Computed values

HSE06 run on h-BN [P63/mmc], Si on B's site, at the measured lattice, charge 0, spin 1/2, about C3v symmetry, nucleus: B with 3 N at 1.45 Å, 3.28 Å from the atom with the most spin, mean of 3 alike finished: quadrupole coupling eQVzz/h of ¹¹B = 3.73 MHz, field-gradient asymmetry η = 0.00, net spin on the atom (in its Voronoi cell) = 0.013 electrons, net p spin on the atom (in its PAW sphere) = -0.001 electrons